DFT results

r²SCAN run on trigonal CrGa2O4 (P-3m1) (remark: doubtful: it includes the strain energy of another functional's geometry) finished: enthalpy of formation = -2.0 eV per atom